At the DFT (PBEsol) level, Sc3TiNi2Pd2 (F222) shows a mean density of states in a window of roughly ±0.4 eV centred on EF of 0.902 states/eV per atom and a Sc3TiPd4–Sc3TiNi4 mixing energy (I4/mmm endmembers as reference) of 21.44 meV per atom. At the DFT (r2SCAN) level, substitutional Au on the Ag site (next to 3 Ga and 6 Sc) in trigonal ScAgGa (P31m, #157) (1/9 substitution) shows a mean density of states in a window of roughly ±0.4 eV centred on EF of 0.415 states/eV per atom. According to r2SCAN+SOC, substitutional Cu on the Au site in hexagonal Au3Ag3Al2 (P-62m, #189) (1/9 substitution) has a mean density of states in a window of roughly ±0.4 eV centred on EF of 0.207 states/eV per atom. According to DFT (PBEsol), a neutral missing O atom (site 2 of 2) in tetragonal SrNb5O8 (P4/m, #83) (simulation box of 28 atoms) has a mean density of states in a window of roughly ±0.4 eV centred on EF of 0.245 states/eV per atom. At the optB86b-vdW level, hexagonal Nb7C3N4 (P-6m2, #187) shows a mean density of states in a window of roughly ±0.4 eV centred on EF of 0.472 states/eV per atom. According to DFT (r2SCAN), Sb substituting for Si in LaIrSiN (P4/nmm) (1 in 8) has a mean density of states in a window of roughly ±0.4 eV centred on EF of 0.288 states/eV per atom. At the r2SCAN+rVV10 level, hexagonal MgCu5 (P6/mmm, #191) shows a mean density of states in a window of roughly ±0.4 eV centred on EF of 0.318 states/eV per atom. At the hybrid DFT (HSE06) level, a neutral Nb-on-K antisite (site 2 of 2) in K3TiNb2O9 (P-3m1) (30-atom cell) shows a mean density of states in a window of roughly ±0.4 eV centred on EF of 0.006 states/eV per atom. According to DFT (PBEsol), V3Al (Pm-3n) has a mean density of states in a window of roughly ±0.4 eV centred on EF of 1.470 states/eV per atom, a spin polarization near the Fermi level of -3.87 % and a largest local magnetic moment (spin contribution) of 0.180 μB. At the DFT (PBEsol) level, a neutral missing O atom (site 2 of 3) in monoclinic VIrO5 (C2/c, #15) (simulation box of 28 atoms) shows a mean density of states in a window of roughly ±0.4 eV centred on EF of 0.462 states/eV per atom. According to r2SCAN+D3(BJ)+SOC, rhombohedral InGa3As3Sb (R3m, #160) has a mean density of states in a window of roughly ±0.4 eV centred on EF of 0.065 states/eV per atom. At the DFT (r2SCAN) level, monoclinic Ni4AgPdSn8 (C2/m, #12) shows a mean density of states in a window of roughly ±0.4 eV centred on EF of 0.337 states/eV per atom and a Ni2AgSn4–Ni2PdSn4 mixing energy (R-3m endmembers as reference) of -0.063 meV per atom. According to r2SCAN-L, substitutional Hf on the Ti site in tetragonal Ti2PdAl8 (P4/mmm, #123) (1/8 substitution) has a mean density of states in a window of roughly ±0.4 eV centred on EF of 0.467 states/eV per atom. According to DFT (PBEsol), orthorhombic PdAl2 (Pnma, #62) has a mean density of states in a window of roughly ±0.4 eV centred on EF of 0.247 states/eV per atom. At the optB88-vdW level, triclinic Y3Rh4In7 (P-1, #2) shows a mean density of states in a window of roughly ±0.4 eV centred on EF of 0.578 states/eV per atom. According to hybrid DFT (HSE06), substitutional Sb on the Ge site (site 3 of 4) in triclinic SnGe2Si4 (P1, #1) (1/8 substitution) has a mean density of states in a window of roughly ±0.4 eV centred on EF of 0.181 states/eV per atom. At the r2SCAN+rVV10 level, a neutral Hf-on-Nb antisite (site 2 of 3) in hexagonal HfNb6AlC4 (P-6m2, #187) (simulation box of 48 atoms) shows a mean density of states in a window of roughly ±0.4 eV centred on EF of 0.420 states/eV per atom. According to vdW-DF3-opt1, a neutral missing Sr atom (next to 6 Cu, 1 Ga and 6 Sr) in orthorhombic Sr4Cu3Ga (Pmm2, #25) (simulation box of 32 atoms) has a mean density of states in a window of roughly ±0.4 eV centred on EF of 0.663 states/eV per atom. According to r2SCAN+rVV10, a neutral Si-on-Co antisite in Co3Al3Si (R-3m) (28-atom cell) has a mean density of states in a window of roughly ±0.4 eV centred on EF of 0.408 states/eV per atom, a spin polarization near the Fermi level of 3.36 %, a total magnetic moment per cell of 4.284 μB and a largest local magnetic moment (spin contribution) of 0.563 μB. At the BEEF-vdW level, rhombohedral LuCuO3 (R-3c, #167) shows a mean density of states in a window of roughly ±0.4 eV centred on EF of 0.313 states/eV per atom. At the DFT (r2SCAN) level, substitutional La on the Y site in cubic YGa3 (Pm-3m, #221) (1/8 substitution) (remark: doubtful) shows a mean density of states in a window of roughly ±0.4 eV centred on EF of 0.341 states/eV per atom. According to DFT (PBEsol), substitutional Sn on the Al site (12-fold site) in tetragonal Mn2CoAl3 (P4/mmm, #123) (1/12 substitution) has a mean density of states in a window of roughly ±0.4 eV centred on EF of 0.513 states/eV per atom, a spin polarization near the Fermi level of -28.84 %, a total magnetic moment per cell of 17.86 μB and a largest local magnetic moment (spin contribution) of 2.281 μB. According to DFT (r2SCAN), O substituting for S (3-fold site) in Bi5S8 (F-43m) (1 in 16) (remark: doubtful: the cells may differ in a second way, such as a distortion that only some of them made, so their differences needn't come from the stated change) has a mean density of states in a window of roughly ±0.4 eV centred on EF of 0.208 states/eV per atom. At the hybrid DFT (HSE06) level, a neutral Y vacancy (site 3 of 3) in Y7Pt3 (P63mc) (40-atom cell) shows a mean density of states in a window of roughly ±0.4 eV centred on EF of 1.007 states/eV per atom.